{"formula": "PtCuAl3", "sg": "P3m1", "case": "(11-20) surface, 8.5 Å film", "xc": "PET-OMAD-S (machine-learned potential)", "surface energy [J/m²]": 1.30}
{"formula": "NiO", "sg": "R-3m", "case": "neutral Ni vacancy, 28-atom cell", "xc": "AM05", "net spin moment of the cell [μB]": 0.000, "largest spin moment on one atom [μB]": 1.192}
{"formula": "Y6InAlN8", "sg": "C2/m", "case": "neutral Y vacancy (site 3 of 3), 32-atom cell, from the pure elements", "xc": "GGA-PBEsol", "formation energy [eV]": 8.60}
{"formula": "trigonal ordered Cd0.75Hg0.25S", "sg": "P3m1", "case": "neutral mercury on the cadmium site (site 3 of 3), 32-atom supercell, referenced to the pure elements", "xc": "GGA-PBEsol", "formation energy [eV]": 0.91}
{"formula": "monoclinic Ba2 In1 Te5 Y1", "sg": "P21", "case": "neutral barium vacancy (site 2 of 2), periodic cell with 36 atoms", "xc": "HSE03", "remark": "doubtful", "net spin moment of the cell [μB]": 1.998}
{"formula": "trigonal ordered HfSe0.25S1.75", "sg": "P3m1", "xc": "PBE+D3(BJ)", "mean electron effective mass [electron masses]": 0.51}
{"formula": "PtPdTe2Se2", "sg": "Pm", "case": "sheet, 2 layers", "xc": "PBE+D3(BJ)", "remark": "doubtful", "work function [eV]": 5.27}
{"formula": "cubic Cu1 Se1", "sg": "F-43m", "case": "(110) slab, 5.7 Å thick layer", "xc": "GGA-PBEsol", "density of states within about 0.2 eV of the Fermi level [states/eV per atom]": 1.252}
{"formula": "trigonal Ge2 Sc2 Te5", "sg": "P-3m1", "xc": "r2SCAN+rVV10", "lattice constant a [Å]": 4.171, "lattice constant c [Å]": 17.09}
{"formula": "tetragonal C1 Ge2 O2", "sg": "I-4m2", "case": "2D slab, thickness of 3 layers", "xc": "PBE+D3(BJ)", "ionization potential [eV]": 7.52}
{"formula": "InTe", "sg": "P63/mmc", "case": "sheet, 3 layers", "xc": "r²SCAN", "electron affinity [eV]": 4.17}
{"formula": "Sb2Se2Te", "sg": "R-3m", "xc": "HSE", "theoretical widest gap near the Fermi level [eV]": 0.405, "theoretical gap between filled and empty levels [eV]": 0.405}
{"formula": "TiMo2", "sg": "Fmmm", "case": "(010) surface, 4.6 Å film", "xc": "r²SCAN", "density of states within about 0.2 eV of the Fermi level [states/eV per atom]": 1.483}
{"formula": "Pt3 Sc2 Si2", "case": "thin (010)-oriented layer, about 13 Å thick, with hafnium in place of the outermost scandium", "xc": "DFT-LDA", "density of states within about 0.2 eV of the Fermi level [states/eV per atom]": 0.399}
{"formula": "GeSi3O8", "sg": "Cmmm", "case": "P substituting for O (site 1 of 3), 1 in 16", "xc": "rVV10", "net spin moment of the cell [μB]": 1, "largest spin moment on one atom [μB]": 0.418}
{"formula": "orthorhombic As1 In3 P2", "sg": "Imm2", "case": "(010) slab, 6.4 Å thick layer", "xc": "GGA-PBE", "theoretical band gap [eV]": 0.53}